We ran r²SCAN on Ta8NiC4S8 [R-3m, #166] and found that its ratio of the second-greatest to the greatest of the three principal plasma energies is 1, its share of sunlight that a flat surface absorbs is 52 %, its transmittance of daylight through a film 200 nm thick is 1 %, its plasmonic quality −ε1/ε2 at 555 nm is 0.00, its reflectance at 555 nm is 31 % and its contrast of the reflectance between polarisations at 555 nm is 14 points.
When beta-Ta2H [C222] is calculated with r²SCAN, the ratio of the second-greatest to the greatest of the three principal plasma energies is 0.93, the share of sunlight that a flat surface absorbs is 44 %, the transmittance of daylight through a film 200 nm thick is 0.00 %, the plasmonic quality −ε1/ε2 at 555 nm is 0.00, the reflectance at 555 nm is 50 % and the contrast of the reflectance between polarisations at 555 nm is 2 points.
When orthorhombic NiMnSi is calculated with r²SCAN, the ratio of the second-greatest to the greatest of the three principal plasma energies is 0.92, the share of sunlight that a flat surface absorbs is 45 %, the transmittance of daylight through a film 10 nm thick is 23 %, the plasmonic quality −ε1/ε2 at 633 nm is 0.00, the reflectance at 633 nm is 54 % and the contrast of the reflectance between polarisations at 633 nm is 11 points.
We ran r²SCAN on La4Sn2O [I4/mmm] and found that its ratio of the second-greatest to the greatest of the three principal plasma energies is 1, its share of sunlight that a flat surface absorbs is 54 %, its transmittance of daylight through a film 10 nm thick is 35 %, its plasmonic quality −ε1/ε2 at 633 nm is 0.00, its reflectance at 633 nm is 41 % and its contrast of the reflectance between polarisations at 633 nm is 5 points.
When Zr3Be2B4 (zirconium beryllium boride) [P-62m, #189] is calculated with r²SCAN, the ratio of the second-greatest to the greatest of the three principal plasma energies is 1, the share of sunlight that a flat surface absorbs is 49 %, the transmittance of daylight through a film 200 nm thick is 0.00 %, the plasmonic quality −ε1/ε2 at 555 nm is 0.00, the reflectance at 555 nm is 37 % and the contrast of the reflectance between polarisations at 555 nm is 8 points.
We ran r²SCAN on HoRu3C (holmium ruthenium carbide) [Pm-3m, #221] and found that its ratio of the second-greatest to the greatest of the three principal plasma energies is 1, its share of sunlight that a flat surface absorbs is 48 %, its transmittance of daylight through a film 10 nm thick is 23 %, its plasmonic quality −ε1/ε2 at 633 nm is 0.00, its reflectance at 633 nm is 43 % and its contrast of the reflectance between polarisations at 633 nm is 0 points.
When HfOsSi (hafnium osmium silicide) [Ima2, #46] is calculated with r²SCAN, the ratio of the second-greatest to the greatest of the three principal plasma energies is 0.47, the share of sunlight that a flat surface absorbs is 50 %, the transmittance of daylight through a film 200 nm thick is 0.00 %, the plasmonic quality −ε1/ε2 at 555 nm is 0.00, the reflectance at 555 nm is 48 % and the contrast of the reflectance between polarisations at 555 nm is 2 points.
When Th3Ni3Sn4 [I-43d] is calculated with r²SCAN, the ratio of the second-greatest to the greatest of the three principal plasma energies is 1, the share of sunlight that a flat surface absorbs is 47 %, the transmittance of daylight through a film 200 nm thick is 0.00 %, the plasmonic quality −ε1/ε2 at 555 nm is 0.00, the reflectance at 555 nm is 53 % and the contrast of the reflectance between polarisations at 555 nm is 0 points.
We ran r²SCAN on ErAs [Fm-3m] and found that its ratio of the second-greatest to the greatest of the three principal plasma energies is 1, its share of sunlight that a flat surface absorbs is 63 %, its transmittance of daylight through a film 10 nm thick is 40 %, its plasmonic quality −ε1/ε2 at 532 nm is 0.00, its reflectance at 532 nm is 35 % and its contrast of the reflectance between polarisations at 532 nm is 0 points.
When intermetallic LaCu3Al2 [Cmmm, #65] is calculated with r²SCAN, the ratio of the second-greatest to the greatest of the three principal plasma energies is 0.88, the share of sunlight that a flat surface absorbs is 39 %, the transmittance of daylight through a film 200 nm thick is 0.00 %, the plasmonic quality −ε1/ε2 at 555 nm is 0.14, the reflectance at 555 nm is 55 % and the contrast of the reflectance between polarisations at 555 nm is 10 points.
When L21 AlHfCu2 is calculated with r²SCAN, the ratio of the second-greatest to the greatest of the three principal plasma energies is 1, the share of sunlight that a flat surface absorbs is 47 %, the transmittance of daylight through a film 200 nm thick is 0.00 %, the plasmonic quality −ε1/ε2 at 555 nm is 0.12, the reflectance at 555 nm is 49 % and the contrast of the reflectance between polarisations at 555 nm is 0 points.
When Pd8AuTe2 (palladium gold telluride) [C2/m, #12] is calculated with r²SCAN, the ratio of the second-greatest to the greatest of the three principal plasma energies is 0.99, the share of sunlight that a flat surface absorbs is 36 %, the transmittance of daylight through a film 10 nm thick is 24 %, the plasmonic quality −ε1/ε2 at 633 nm is 0.36, the reflectance at 633 nm is 62 % and the contrast of the reflectance between polarisations at 633 nm is 12 points.
When AlHf3C2 MAX phase is calculated with r²SCAN+rVV10, the ratio of the second-greatest to the greatest of the three principal plasma energies is 1, the share of sunlight that a flat surface absorbs is 49 %, the transmittance of daylight through a film 10 nm thick is 28 %, the plasmonic quality −ε1/ε2 at 633 nm is 0.00, the reflectance at 633 nm is 46 % and the contrast of the reflectance between polarisations at 633 nm is 12 points.
We ran r²SCAN on HfWSi (hafnium tungsten silicide) [P-62m, #189] and found that its ratio of the second-greatest to the greatest of the three principal plasma energies is 0.59, its share of sunlight that a flat surface absorbs is 49 %, its transmittance of daylight through a film 200 nm thick is 0.00 %, its plasmonic quality −ε1/ε2 at 555 nm is 0.00, its reflectance at 555 nm is 47 % and its contrast of the reflectance between polarisations at 555 nm is 6 points.
When Ca5GeSi2 [I4/mcm, #140] is calculated with r²SCAN (remark: only rough, in a semimetal), the ratio of the second-greatest to the greatest of the three principal plasma energies is 1.
When intermetallic HgPb7 [Fm-3m, #225] is calculated with r²SCAN, the ratio of the second-greatest to the greatest of the three principal plasma energies is 1, the share of sunlight that a flat surface absorbs is 21 %, the transmittance of daylight through a film 10 nm thick is 15 %, the plasmonic quality −ε1/ε2 at 532 nm is 0.77, the reflectance at 532 nm is 72 % and the contrast of the reflectance between polarisations at 532 nm is 0 points.
When tetragonal pentamolybdenum trisilicide [I4/mcm, #140] is calculated with r²SCAN, the ratio of the second-greatest to the greatest of the three principal plasma energies is 1, the share of sunlight that a flat surface absorbs is 38 %, the transmittance of daylight through a film 10 nm thick is 19 %, the plasmonic quality −ε1/ε2 at 250 nm is 0.0384, the reflectance at 250 nm is 46 % and the contrast of the reflectance between polarisations at 250 nm is 7 points.
We ran r²SCAN on Cr4GeSe8 [F-43m, #216] (remark: only rough, in a semimetal) and found that its ratio of the second-greatest to the greatest of the three principal plasma energies is 0.79.
We ran r²SCAN on lacunar spinel Nb4GaSe8 and found that its ratio of the second-greatest to the greatest of the three principal plasma energies is 1, its share of sunlight that a flat surface absorbs is 66 %, its transmittance of daylight through a film 10 nm thick is 47 %, its plasmonic quality −ε1/ε2 at 633 nm is 0.00, its reflectance at 633 nm is 35 % and its contrast of the reflectance between polarisations at 633 nm is 0 points.
We ran r²SCAN+rVV10 on Ti2Ge (titanium germanide) [P6_3/mmc, #194] (remark: only rough, in a semimetal) and found that its ratio of the second-greatest to the greatest of the three principal plasma energies is 0.71.
We ran r²SCAN on Sc2FeAl4Si2 (scandium iron aluminum silicide) [I4/mmm, #139] and found that its ratio of the second-greatest to the greatest of the three principal plasma energies is 0.97, its share of sunlight that a flat surface absorbs is 48 %, its transmittance of daylight through a film 10 nm thick is 29 %, its plasmonic quality −ε1/ε2 at 633 nm is 0.00, its reflectance at 633 nm is 48 % and its contrast of the reflectance between polarisations at 633 nm is 6 points.
When intermetallic BaGaBi2 [C2/c, #15] is calculated with r²SCAN, the ratio of the second-greatest to the greatest of the three principal plasma energies is 0.63, the share of sunlight that a flat surface absorbs is 49 %, the transmittance of daylight through a film 10 nm thick is 19 %, the plasmonic quality −ε1/ε2 at 633 nm is 0.00, the reflectance at 633 nm is 50 % and the contrast of the reflectance between polarisations at 633 nm is 8 points.
We ran r²SCAN on intermetallic Na2ZnIn3 [Cm, #8] and found that its ratio of the second-greatest to the greatest of the three principal plasma energies is 0.95, its share of sunlight that a flat surface absorbs is 38 %, its transmittance of daylight through a film 200 nm thick is 0.00 %, its plasmonic quality −ε1/ε2 at 555 nm is 0.18, its reflectance at 555 nm is 59 % and its contrast of the reflectance between polarisations at 555 nm is 18 points.
We ran r²SCAN on intermetallic Li2Sr2Mg15 [R-3m, #166] and found that its ratio of the second-greatest to the greatest of the three principal plasma energies is 0.75, its share of sunlight that a flat surface absorbs is 21 %, its transmittance of daylight through a film 200 nm thick is 0.00 %, its plasmonic quality −ε1/ε2 at 555 nm is 1.61, its reflectance at 555 nm is 79 % and its contrast of the reflectance between polarisations at 555 nm is 8 points.
When W3B2 [I41/amd] is calculated with r²SCAN, the ratio of the second-greatest to the greatest of the three principal plasma energies is 1, the share of sunlight that a flat surface absorbs is 35 %, the transmittance of daylight through a film 200 nm thick is 0.00 %, the plasmonic quality −ε1/ε2 at 555 nm is 0.21, the reflectance at 555 nm is 60 % and the contrast of the reflectance between polarisations at 555 nm is 6 points.
When intermetallic Ti3W2 [P4_2/mnm, #136] is calculated with r²SCAN+rVV10, the ratio of the second-greatest to the greatest of the three principal plasma energies is 0.95, the share of sunlight that a flat surface absorbs is 37 %, the transmittance of daylight through a film 10 nm thick is 19 %, the plasmonic quality −ε1/ε2 at 633 nm is 0.14, the reflectance at 633 nm is 61 % and the contrast of the reflectance between polarisations at 633 nm is 3 points.
When CsCl-type zirconium cobalt is calculated with r²SCAN, the ratio of the second-greatest to the greatest of the three principal plasma energies is 1, the share of sunlight that a flat surface absorbs is 49 %, the transmittance of daylight through a film 200 nm thick is 0.00 %, the plasmonic quality −ε1/ε2 at 555 nm is 0.00, the reflectance at 555 nm is 45 % and the contrast of the reflectance between polarisations at 555 nm is 0 points.
When Li3Ni4TiO8 (lithium nickel titanium oxide) [C2/m, #12] is calculated with r²SCAN, the ratio of the second-greatest to the greatest of the three principal plasma energies is 0.71, the share of sunlight that a flat surface absorbs is 81 %, the transmittance of daylight through a film 10 nm thick is 83 %, the plasmonic quality −ε1/ε2 at 633 nm is 0.00, the reflectance at 633 nm is 17 % and the contrast of the reflectance between polarisations at 633 nm is 2 points.
We ran r²SCAN on D023-ZrGa3 [I4/mmm] and found that its ratio of the second-greatest to the greatest of the three principal plasma energies is 1, its share of sunlight that a flat surface absorbs is 40 %, its plasmonic quality −ε1/ε2 at 1550 nm is 0.08, its reflectance at 1550 nm is 70 % and its contrast of the reflectance between polarisations at 1550 nm is 16 points.
We ran r²SCAN on intermetallic MnCo5Al4 [P4/mmm, #123] and found that its ratio of the second-greatest to the greatest of the three principal plasma energies is 1, its share of sunlight that a flat surface absorbs is 48 %, its transmittance of daylight through a film 10 nm thick is 30 %, its plasmonic quality −ε1/ε2 at 633 nm is 0.00, its reflectance at 633 nm is 46 % and its contrast of the reflectance between polarisations at 633 nm is 8 points.
When Ca9Bi3N2 (calcium bismuth nitride) [P-3m1, #164] is calculated with r²SCAN, the ratio of the second-greatest to the greatest of the three principal plasma energies is 1, the share of sunlight that a flat surface absorbs is 68 %, the transmittance of daylight through a film 10 nm thick is 70 %, the plasmonic quality −ε1/ε2 at 633 nm is 0.00, the reflectance at 633 nm is 21 % and the contrast of the reflectance between polarisations at 633 nm is 0 points.
We ran r²SCAN on La2GeSi2 [Cmcm] and found that its ratio of the second-greatest to the greatest of the three principal plasma energies is 0.59, its share of sunlight that a flat surface absorbs is 45 %, its transmittance of daylight through a film 10 nm thick is 34 %, its plasmonic quality −ε1/ε2 at 800 nm is 0.18, its reflectance at 800 nm is 60 % and its contrast of the reflectance between polarisations at 800 nm is 18 points.